Compound  Space group  Case  Theory  Remark  Result
cubic perovskite BaNbO3  Pm-3m  double counting: following, bands: pbesol, kelvin: 600  PBEsol+DMFT at 600 K with no U on the anions  -  magnetic-ion PDOS normalized to the total DOS at the poorer DMFT gap edge (0 when the gap is absent or determined by a wide band) 0.00 %
Ca2PF  R-3m  (10-11) surface  DFT (r2SCAN)  perhaps lowered by a distortion  specific surface energy 0.2 J/m²